Formula	Space group	Functional	Result
Cu$_{3}$NbP$_{4}$O$_{16}$	Pm, No. 6	r2SCAN meta-GGA	Cu-3d N(E$_{F}$) per eV per Cu atom 0.31; Nb-4d N(E$_{F}$) per eV per Nb atom 0.002; P-3p N(E$_{F}$) per eV per P atom 0.003; O-2p N(E$_{F}$) per eV per O atom 0.043
LaCoPdGe2	I-4m2	r2SCAN meta-GGA	La-5d N(E$_{F}$) per eV per La atom 0.54; La-4f N(E$_{F}$) per eV per La atom 0.065; Co-3d N(E$_{F}$) per eV per Co atom 0.52; Pd-4d N(E$_{F}$) per eV per Pd atom 0.18; Ge-4s N(E$_{F}$) per eV per Ge atom 0.031; Ge-4p N(E$_{F}$) per eV per Ge atom 0.23
Ti$_{4}$MgS$_{8}$	R-3m, No. 166	r2SCAN meta-GGA	Ti-3d N(E$_{F}$) per eV per Ti atom 1.06; S-3p N(E$_{F}$) per eV per S atom 0.086
Zn$_{3}$NiCa$_{2}$Ge$_{4}$	P-4m2, No. 115	r2SCAN meta-GGA	Ca-3d N(E$_{F}$) per eV per Ca atom 0.27; Ni-3d N(E$_{F}$) per eV per Ni atom 0.94; Zn-3d N(E$_{F}$) per eV per Zn atom 0.016; Ge-4s N(E$_{F}$) per eV per Ge atom 0.051; Ge-4p N(E$_{F}$) per eV per Ge atom 0.42